{"formula": "orthorhombic Ga₂AlSb₃ (gallium aluminum antimonide)", "sg": "Imm2", "case": "(100) facet, 8.7-Å-thick slab", "xc": "PBEsol", "ionization energy [eV]": 4.7}